First-principles data

crystal  space group  case  method  remark  result  measured
InSb  #59  (010) slab, slab thickness = 12.2 Å  DFT (PBE)  -  E_vac − EF 4.2 eV  InSb (zinc blende, F-43m): work function = 4.77 eV
PtZrSi₂  #31  (100) slab, slab thickness = 8.1 Å  optB86b-vdW  -  density of states N(E) averaged over approximately EF ± 0.2 eV 0.387 states/eV per atom  -
SnSi  Pmma  -  DFT (PBE)  -  V/N 28 Å3/atom  -
In₂SiGeO₇  #8  -  PBE+D3(BJ)  doubtful: it includes the strain energy of another functional's geometry  formation energy referenced to the C2/m phases of In₂Ge₂O₇ and In₂Si₂O₇ 4.386 meV/atom  -
Al₂GaAs₂P  #156  (112̄0) slab, slab thickness = 5.9 Å  r2SCAN meta-GGA  -  E_vac − E_CBM 4.9 eV  -
WHfLi₂O₆  #146  neutral point defect Liᵢ, 40-atom host supercell  DFT (PBE)  -  maximum host-atom displacement 0.458 angstrom  -
SrAgSF  P4/nmm  -  HSE06@PBE  -  computed energy gap 2.3 eV  -
MoSeTe  #187  neutral point defect Mo(Te), 24-atom host supercell  rev-vdW-DF2  -  average outward breathing displacement of the defect's nearest neighbours -0.066 angstrom; maximum host-atom displacement 0.079 angstrom  -
Pb3SnI8  P2/m  sheet, 2 layers  PET-MAD-S 1.6+D3(BJ) (machine-learned potential)  -  cleavage energy Ecl 0.2 J m⁻²  -
CoFeMn  #156  (112̄0) slab, slab thickness = 3.6 Å  DFT-LDA  doubtful  E_vac − EF 4.8 eV  -
ordered InAs₀.₂Sb₀.₈  #160  -  DFT (PBE)  -  density of states N(E) averaged over approximately EF ± 0.4 eV 0.064 states/eV per atom  -
Ni₄PtRuSi₆  #121  -  PET-OMat-S (machine-learned potential)  doubtful: the cell and its end members may not have kept one structure  formation energy referenced to the P4̄m2 phases of PtNi₂Si₃ and RuNi₂Si₃ -1.304 meV/atom  -
ordered In₀.₅Ga₀.₅P₀.₂₅Sb₀.₂₅As₀.₅  #5  -  revPBE  doubtful: it includes the strain energy of another functional's geometry  ΔHf -0.2 eV/atom  -
Al₂La₂I  #194  (112̄0) slab, slab thickness = 6.5 Å  r2SCAN+SOC  -  E_vac − EF 3.3 eV  -
In  Fm-3m  -  PW91  -  density of states N(E) averaged over approximately EF ± 0.4 eV 0.477 states/eV per atom  -
Ti2MnCo  P4/mmm  (110) surface, 6.3 Å film  DFT (PBE)  -  avg. NN distance rNN 2.517 angstrom; vertical distance between the film's topmost and bottommost nuclei 4.281 angstrom; minimum interatomic distance 2.424 angstrom  -